Computed values

When one H atom on free-standing monolayer h-BN with a four-atom hole (one B and its three neighbours) is calculated with rev-vdW-DF2 on r2SCAN+rVV10 geometries (remark: r2SCAN+rVV10 missed the one such barrier measured; bonds of the sheet break open; only between two bound sites, not for getting free; leaving the opening costs more; partly strain, at r2SCAN+rVV10's lattice constant), the barrier to pass through the sheet from where it lands is 0.20 eV.